Calculated properties

* interfacial In dangling bond backed by two P and one O, with H added, in HfO2 on In-terminated InP(001), 1.0 Å deep in InP, measured from interface 2, its cation-terminated (001) bottom face adjoining HfO2: r2SCAN (remark: one site in one model; a lower structure may be missing; not checked against measurements) H binding energy Eb (free-atom reference, positive if bound, EF at InP midgap) 1.42 eV, energy gain on capture of a neutral H atom from vacuum (Fermi level at the InP conduction-band minimum, positive if exothermic) 1.92 eV
* Si₂=N• dangling bond with added H near the polar-face Si3N4/GaN interface, 4.6 Å inside the a-Si3N4 layer, measured from interface 2 with the N-face (000-1) of GaN: HISS (remark: one site in one model; the defect moves or rebonds away from this site; a lower structure may be missing; a form with H as a separate proton is probably lower; not checked against measurements) binding energy (BE) relative to gas-phase atomic H (EF − E_VBM = 0 in GaN, positive means bound) 3.70 eV
* P_C associated with H near the interface of SiO2 on 4H-SiC(11-20), 2.1 Å into the 4H-SiC from interface 1: HISS (remark: one site in one model; its depth differs with its charge; not checked against measurements) Eb(H) at constant q = +1 (vs. free H atom, Eb > 0 means bound) 2.11 eV
* dangling bond on a Ge atom back-bonded to three Ge atoms, with H added, near the interface between GeO2 and Ge(001), located in Ge, interface 2 at a distance of 1.5 Å: HSE06 (remark: one site in one model; a lower structure may be missing; not checked against measurements) Eb(H) at constant q = 0 (vs. free H atom, Eb > 0 means bound) 3.08 eV, energy gained on binding a free hydrogen atom when the Fermi level lies at the valence band maximum of germanium 3.08 eV, H detachment energy to a free atom (electron chemical potential at Ge midgap, positive if bound) 2.77 eV, hydrogen binding energy referenced to the free atom for a Fermi level at the germanium conduction band edge (positive when bound) 2.43 eV
* an O vacancy with added H near the interface of amorphous Al2O3 on SnO(001), 2.7 Å into the SnO from interface 1: HISS (remark: one site in one model; includes a wider rearrangement of the stack; an unsure charge correction; the passivant doesn't stay bonded at the defect; not checked against measurements) Eb(H) at constant q = +1 (vs. free H atom, Eb > 0 means bound) 2.18 eV
* V_O + H near the interface of amorphous Al2O3 on beta-Ga2O3(-201), in the amorphous Al2O3, 3.1 Å away from interface 1: HSE06 (remark: one site in one model; not checked against measurements) Eb(H) at constant q = +1 (vs. free H atom, Eb > 0 means bound) 3.89 eV
* defect complex of an oxygen vacancy and an added hydrogen atom near the a-Al2O3/a-SiO2 heterointerface, in the amorphous Al2O3, 1.2 Å away from interface 2: r2SCAN (remark: one site in one model; not checked against measurements) Eb(H) at constant q = +1 (vs. free H atom, Eb > 0 means bound) 4.10 eV, Eb(H) at constant q = 0 (vs. free H atom, Eb > 0 means bound) 1.60 eV, Eb(H) at constant q = -1 (vs. free H atom, Eb > 0 means bound) 3.27 eV, binding energy Eb referenced to an isolated H atom, positive for a bound state, for the Fermi level at the conduction band minimum of amorphous Al2O3 3.27 eV
* an O dangling bond (backed by one Al) with added H near the interface of amorphous Al2O3 on monolayer WSe2, 1.0 Å into the amorphous Al2O3 from interface 2: HSE06+D3(BJ) (remark: one site in one model; a lower structure may be missing; not checked against measurements) Eb(H) at constant q = 0 (vs. free H atom, Eb > 0 means bound) 5.29 eV
* dangling bond on a Ge atom back-bonded to three Ge atoms, with H added, near the interface between SiO2 and Ge(001), located in Ge, interface 2 at a distance of 1.0 Å: r2SCAN (remark: one site in one model; a lower structure may be missing; not checked against measurements) Eb(H) at constant q = 0 (vs. free H atom, Eb > 0 means bound) 3.11 eV, energy gained on binding a free hydrogen atom when the Fermi level lies at the valence band maximum of germanium 2.85 eV, H detachment energy to a free atom (electron chemical potential at Ge midgap, positive if bound) 2.72 eV, hydrogen binding energy referenced to the free atom for a Fermi level at the germanium conduction band edge (positive when bound) 2.58 eV
* an O vacancy with added H near the interface of amorphous Al2O3 on monolayer MoS2, 1.5 Å into the amorphous Al2O3 from interface 1: HSE06+D3(BJ) (remark: one site in one model; includes a wider rearrangement of the stack; a lower structure may be missing; the passivant doesn't stay bonded at the defect; an unsure charge correction; its depth differs with its charge; not checked against measurements) energy to remove the bound H as a free atom, with EF at the VBM of monolayer MoS2 4.26 eV, binding energy relative to a free H atom, positive if bound, Fermi level at the gap center of 1L MoS2 3.20 eV
* an O vacancy with added H near the interface of amorphous ZrO2 on amorphous Al2O3, 0.1 Å into the amorphous Al2O3 from interface 1: r2SCAN (remark: one site in one model; the defect moves or rebonds away from this site; includes a wider rearrangement of the stack; not checked against measurements) Eb(H) at constant q = +1 (vs. free H atom, Eb > 0 means bound) 2.30 eV
* V_O–H pair near the orthorhombic Hf0.5Zr0.5O2(100)/amorphous SiO2 heterointerface, depth into orthorhombic Hf0.5Zr0.5O2 from interface 1: 5.9 Å: r2SCAN (remark: one site in one model; the passivant doesn't stay bonded at the defect; its depth differs with its charge; not checked against measurements) Eb(H) at constant q = +2 (vs. free H atom, Eb > 0 means bound) 1.34 eV